First-principles data

| compound | symmetry | functional | direct-transition absorption onset at α = 1 × 10⁴ cm⁻¹ [eV] | computed optical absorption onset relative to E_g [eV] | direct-transition absorption onset at α = 10 × 10⁴ cm⁻¹ [eV] | 589 nm absorption coefficient due to k-conserving transitions [per μm] | theoretical maximum power conversion efficiency of a 0.5 μm thick solar cell from direct absorption [%] |
|---|---|---|---|---|---|---|---|
| ScGeTaO6 | P4_2nm | r²SCAN shifted to the HSE06 gap | 4.87 | 0.81 | 5.61 | 0.00 | 0.0 |
| C26H36N4O8Zn | P-1 | r²SCAN+rVV10 shifted to the HSE06 gap | 4.32 | 0.01 | 5.03 | 0.00 | 0.0 |
| Na2NiCl2F2 | C2/m | r²SCAN+U shifted to the HSE06 gap | 5.27 | 0.59 | 5.61 | 0.00 | 0.0 |
| C7H10N6O8 | C2/c | r²SCAN+rVV10 shifted to the HSE06 gap | 5.24 | 0.27 | 6.06 | 0.00 | 0.0 |
| CaPb2SnBr8 | P2/m | r²SCAN+rVV10 shifted to the HSE06 gap | 3.47 | 0.36 | 3.55 | 0.00 | 1.2 |
| thallium lead neptunium bromide (TlPbNpBr6) | Cc | r²SCAN+rVV10 shifted to the HSE06 gap | 3.51 | 0.29 | 5.39 | 0.00 | 1.2 |
| Tl2GeTeO6 | R3 | r²SCAN+rVV10 shifted to the HSE06 gap | 3.30 | 0.11 | 3.89 | 0.00 | 2.1 |
| strontium indium aluminum sulfide (Sr2InAlS5) | Cmc2_1 | r²SCAN shifted to the HSE06 gap | 3.14 | 0.12 | 3.75 | 0.00 | 3.2 |
| yttrium rhodium oxide (Y3RhO6) | R-3 | r²SCAN shifted to the HSE06 gap | 3.99 | 0.12 | 4.13 | 0.00 | 0.0 |
| C28H24N2O4S2 | P-1 | r²SCAN+rVV10 shifted to the HSE06 gap | 3.45 | 0.00 | 3.45 | 0.00 | 1.4 |
| CaHfSiO5 | C2/c | r²SCAN shifted to the HSE06 gap | 6.90 | 0.19 | 7.29 | 0.00 | 0.0 |
| Cu12Mo3O16(SO4)5 | Pm | r²SCAN shifted to the HSE06 gap | 3.06 | 0.18 | 3.59 | 0.00 | 3.5 |
| diphosphorus trisulfide | P2_1/c | r²SCAN+rVV10 shifted to the HSE06 gap | 3.23 | 0.09 | 3.43 | 0.00 | 2.6 |
| (NO2)TaF6 | Cmmm | r²SCAN+rVV10 shifted to the HSE06 gap | 6.25 | 0.19 | 6.74 | 0.00 | 0.0 |
| monoclinic ZrO2 | P21/c | r²SCAN shifted to the HSE06 gap | 5.28 | 0.06 | 6.05 | 0.00 | 0.0 |
| BaCaVO(PO4)2 | P2_1/c | r²SCAN+U shifted to the HSE06 gap | 4.14 | 0.15 | 6.24 | 0.00 | 0.0 |